Simulation summary

At the GGA-PBEsol level, the (10-11) surface of AlB2 (P6/mmm) (14.2 Å film) shows a vacuum work function of 4.45 eV. At the HSE06 hybrid DFT level, an Al2Zn2Au5(001) slab (C2/m) (5.2 Å film) (remark: doubtful) shows a vacuum work function of 4.59 eV. At the OFR2 level, a NiVGe(001) slab (Pnma) (14.0 Å film) shows a vacuum work function of 4.45 eV. According to GGA-PBEsol, the (001) surface of BaPdZn2 (Cmcm) (15.1 Å film) has a vacuum work function of 3.50 eV. At the HSE06 hybrid DFT level, an AlNi4Hf2Mg(11-20) slab (P-3m1) (10.3 Å film) shows a vacuum work function of 4.17 eV. At the GGA-PBEsol level, the (110) surface of Sr2AuBi (Fm-3m) (8.3 Å film) (remark: doubtful) shows a vacuum work function of 3.18 eV. According to mBEEF, an orthorhombic NbCaO3(001) slab (10.9 Å film) has a vacuum work function of 2.88 eV. At the GGA-PBEsol level, the (101) surface of YV2Al4 (I4/mmm) (12.3 Å film) shows a vacuum work function of 4.53 eV. According to r2SCAN meta-GGA, a CoMoGe(001) slab (Pnma) (10.4 Å film) has a vacuum work function of 4.44 eV. At the GGA-PBEsol level, a RhCaGeSi2(100) slab (I4mm) (4.2 Å film) shows a vacuum work function of 4.32 eV. According to HSE06 hybrid DFT, the (11-20) surface of SrMgPd2 (R-3m) (4.5 Å film) has a vacuum work function of 3.64 eV. At the SG4 level, a La4CaN4(001) slab (I4/m) (10.5 Å film) shows a vacuum work function of 2.03 eV.